DFT results

When a neutral Ga-on-N antisite defect in trigonal AlGaNAs (No. 156) (supercell size: 36 atoms) is calculated with DFT-PBEsol, the DOS within ~0.4 eV of E_F is 0.204 states/eV per atom. We ran vdW-DF on Sb substituting for Se in NbWS2Se2 (P-6m2) (1 in 8) (remark: doubtful) and found that its DOS within ~0.4 eV of E_F is 0.524 states/eV per atom. We ran revPBE+D3(BJ) on orthorhombic ordered In₀.₇₅Al₀.₂₅Sb₀.₇₅As₀.₂₅ (No. 47) and found that its DOS within ~0.4 eV of E_F is 0.474 states/eV per atom. When hexagonal In₉Ni₂K (No. 191) is calculated with DFT-PBE, the DOS within ~0.4 eV of E_F is 0.372 states/eV per atom. We ran LDA (VWN) on rhombohedral Bi₂CuAgLi₄ (No. 160) and found that its DOS within ~0.4 eV of E_F is 0.083 states/eV per atom. We ran DFT-r2SCAN on a neutral Si vacancy (site 4 of 6) in monoclinic ordered Zr₀.₂₅Ti₀.₇₅Si₂ (No. 8) (supercell size: 24 atoms) and found that its DOS within ~0.4 eV of E_F is 0.313 states/eV per atom. When tetragonal Cu₄Ag₂NiCo (No. 129) is calculated with DFT-PBEsol, the DOS within ~0.4 eV of E_F is 0.799 states/eV per atom, the degree of spin polarisation around E_F is -44.53 % and the maximum atom-resolved spin moment is 1.476 μB. We ran GFN1-xTB (tight binding) on substitutional Sb on the S site (site 5 of 7) in trigonal NbW₃S₇Se (No. 156) (doped with 14.3% antimony) (remark: doubtful: it relaxed to a cell whose proportions differ from the given one's by over 8%) and found that its DOS within ~0.4 eV of E_F is 0.427 states/eV per atom. We ran optB86b-vdW on Ru2Si (Pnma) and found that its DOS within ~0.4 eV of E_F is 0.774 states/eV per atom. When substitutional Fe on the Ni site (next to 1 Ge, 6 Ni and 6 Si) in rhombohedral ordered NiGe₀.₂₅Si₀.₇₅ (No. 146) (doped with 25% iron) is calculated with DFT-PBEsol, the DOS within ~0.4 eV of E_F is 0.378 states/eV per atom. When a neutral Mn vacancy (10-fold site) in tetragonal Mn₂Mg₂N (No. 123) (supercell size: 30 atoms) is calculated with DFT-PBE (remark: not the ground state), the DOS within ~0.4 eV of E_F is 0.655 states/eV per atom, the degree of spin polarisation around E_F is -29.31 % and the maximum atom-resolved spin moment is 3.721 μB. We ran DFT-PBEsol on trigonal Mo₃AlC₂N₂ (No. 164) and found that its DOS within ~0.4 eV of E_F is 0.209 states/eV per atom. When delta-MoN (P63mc) is calculated with DFT-PBE, the DOS within ~0.4 eV of E_F is 0.407 states/eV per atom. We ran rev-vdW-DF2 on monoclinic MoTi₃N₂ (No. 5) and found that its DOS within ~0.4 eV of E_F is 0.716 states/eV per atom. When substitutional Ag on the Ti site in hexagonal ordered Hf₀.₅Ti₀.₅B₂ (No. 191) (1 out of 4) is calculated with DFT-PBEsol, the DOS within ~0.4 eV of E_F is 0.166 states/eV per atom. When beta-tin Si (I41/amd) is calculated with DFT (LDA), the DOS within ~0.4 eV of E_F is 0.352 states/eV per atom. When monoclinic Sn₆InAu₅ (No. 12) is calculated with SCAN, the DOS within ~0.4 eV of E_F is 0.375 states/eV per atom. We ran rev-vdW-DF2 on a neutral Nb vacancy in hexagonal WNbS₂Te₂ (No. 187) (supercell size: 24 atoms) and found that its DOS within ~0.4 eV of E_F is 0.381 states/eV per atom. We ran DFT-r2SCAN on a neutral Ge vacancy (site 2 of 3) in Si4CGe3 (R3m) (32-atom cell) and found that its DOS within ~0.4 eV of E_F is 0.147 states/eV per atom. When trigonal Ti₂NaO₃ (No. 164) is calculated with DFT-PBE, the DOS within ~0.4 eV of E_F is 0.347 states/eV per atom. When a neutral S vacancy (next to 1 Sn and 2 Zr) in monoclinic SnZrS₂Se₂ (No. 6) (supercell size: 24 atoms) is calculated with DFT (LDA) (remark: doubtful), the DOS within ~0.4 eV of E_F is 0.177 states/eV per atom. We ran LAK on trigonal Ge₂SiC (No. 156) and found that its DOS within ~0.4 eV of E_F is 0.090 states/eV per atom. We ran DFT-PBEsol on tetragonal Nb₂BiGe₂Sb (No. 99) and found that its DOS within ~0.4 eV of E_F is 0.298 states/eV per atom. When MnSnO3 (R3c) is calculated with LDA+U (remark: not the ground state), the DOS within ~0.4 eV of E_F is 0.030 states/eV per atom, the degree of spin polarisation around E_F is 71.03 % and the maximum atom-resolved spin moment is 4.484 μB. When substitutional Zr on the Nb site in tetragonal NiCo₂Nb (No. 123) (doped with 12.5% zirconium) is calculated with DFT-PBEsol, the DOS within ~0.4 eV of E_F is 0.753 states/eV per atom, the total spin moment m_s of the cell is 6.809 μB and the maximum atom-resolved spin moment is 0.489 μB. When substitutional Zr on the Hf site in orthorhombic ordered Hf₀.₅Ti₀.₅Si₂ (No. 22) (1 out of 6) is calculated with DFT-PBE, the DOS within ~0.4 eV of E_F is 0.353 states/eV per atom. Experiment gives FeNi3 (Pm-3m) an ordered moment of 2.99 μB (Cu3Au type, for Fe, ordered state). We ran DFT-PBEsol on awaruite (FeNi₃) and found that its DOS within ~0.4 eV of E_F is 0.869 states/eV per atom, its degree of spin polarisation around E_F is -57.80 % and its maximum atom-resolved spin moment is 2.833 μB. When neutral interstitial O in rhombohedral NbHfC₂ (No. 166) (supercell size: 28 atoms) is calculated with DFT (LDA), the DOS within ~0.4 eV of E_F is 0.258 states/eV per atom. We ran DFT (LDA) on a neutral C vacancy (next to 3 Ta and 3 Zr) in trigonal Ta₂ZrC₃ (No. 164) (supercell size: 24 atoms) and found that its DOS within ~0.4 eV of E_F is 0.309 states/eV per atom. We ran DFT-PBE on tetragonal Al₄Sr (No. 139) and found that its DOS within ~0.4 eV of E_F is 0.289 states/eV per atom. When O substituting for B in Co2B (I4/mcm) (1 in 8) is calculated with DFT-PBEsol, the DOS within ~0.4 eV of E_F is 1.080 states/eV per atom, the degree of spin polarisation around E_F is -51.79 % and the maximum atom-resolved spin moment is 1.139 μB. We ran DFT-r2SCAN on substitutional Ta on the Zr site in monoclinic ZrAl₃ (zirconium trialuminide) (No. 12) (1 out of 8) and found that its DOS within ~0.4 eV of E_F is 0.263 states/eV per atom.